Simulation summary

The (100) surface plane of AgSn4Sb5 (silver tin antimonide) in No. 139 (8.5 Å film) was studied in DFT-r2SCAN, where its mean nearest-neighbour distance equals 2.863 angstrom, its height difference between the highest and lowest nuclei in the film equals 8.885 angstrom and its shortest interatomic distance equals 2.681 angstrom.
RbTeS2 in P1 was studied in optB88-vdW, where its formation energy equals -0.64 eV/atom.
Within DFT-PBEsol, Ni2AuZn intermetallic in No. 123 is found to have a density of states within about 0.4 eV of the Fermi energy of 1.015 states/eV per atom, a spin polarisation near the Fermi level of -27.38 % and a maximum local spin moment of 0.263 μB.
Within DFT-PBEsol, the (110) surface plane of NbCo2Cu intermetallic in No. 225 (6.1 Å film) is found to have a surface energy of 2.62 J m⁻².
CuNb2O6 (copper niobium oxide) in No. 2 was studied in TM (remark: not the ground state), where its maximum local spin moment equals 0.643 μB.
Within PET-MAD-S 1.6 (machine-learned potential), TiV2Mo intermetallic in No. 225 (remark: without LO-TO splitting) is found to have an ω_max(Γ) of 268 cm-1.
Si on the N site (Si(N)) (site 3 of 4) in Y6ScInN8 (yttrium scandium indium nitride) in No. 10 (1 in 16) was studied in DFT-HSE06, where its calculated width of the largest electronic gap close to EF equals 0.535 eV, its calculated energy of the lowest unoccupied state relative to the highest occupied state equals 0.535 eV, its total magnetic moment per cell equals 1 μB and its maximum local spin moment equals 0.275 μB.
A film, in (10-11) orientation, of V7Co6 intermetallic (about 8 Å thick, with Ni for the outermost Co) was studied in DFT-r2SCAN (remark: doubtful: the cells may differ in a second way, such as a distortion that only some of them made, so their differences needn't come from the stated change), where its density of states within about 0.2 eV of the Fermi energy equals 0.980 states/eV per atom, its spin polarisation near the Fermi level equals -7.44 % and its maximum local spin moment equals 1.794 μB.
Within r2SCAN+rVV10, a neutral vacancy on the Pd sublattice (V(Pd)) (site 3 of 4) in MnPd9Ga2 intermetallic in No. 123 (48-atom cell) (remark: not the ground state; doubtful) is found to have a total magnetic moment per cell of 17.98 μB.
Ti2Co3Al intermetallic in No. 65 was studied in PET-OMat-S (machine-learned potential), where its mean atomic volume equals 12.7 Å³ per atom.
Within HLE16, a neutral vacancy on the Nb sublattice (V(Nb)) in Nb2SrKO6F in No. 71 (44-atom cell) is found to have a calculated width of the largest electronic gap close to EF of 1.036 eV and a calculated energy of the lowest unoccupied state relative to the highest occupied state of 1.036 eV.
Within DFT-PBEsol, WMo2O6 (tungsten molybdenum oxide) in No. 136 is found to have a density of states within about 0.4 eV of the Fermi energy of 0.354 states/eV per atom, a GH of 147.2 GPa, an E_VRH of 378.1 GPa, an elastic constant C11 of 434.1 GPa, an elastic constant C12 of 325.8 GPa and an elastic constant C13 of 167.5 GPa.